Simulation summary

compound	symmetry	system	theory	remark	atomic volume [Å^3/atom]
cubic ZnGe₂	Fm3̄m, #225	-	r²SCAN+rVV10	-	18.9
tetragonal Cs₂Ca₂AsP	P4mm, #99	-	PBEsol+D3(BJ)	-	32.7
tetragonal cesium calcium chloride (CsCaCl₃)	P4/mbm, #127	-	PET-OMAD-S (machine-learned potential)	-	30.5
RbSrCaO6I	R3	at 2.5 GPa	PBEsol+D3(BJ)	-	15.0
monoclinic ZrV₂Mo₃	P2/m, #10	-	HISS	-	15.5
cubic CoMn	Pm3̄m, #221	-	HSE06	doubtful	14.0
tetragonal TaFePtPd	I4̄m2, #119	-	r²SCAN	-	14.8
tetragonal V₃TaRu₂	P4/mmm, #123	-	r²SCAN	-	14.1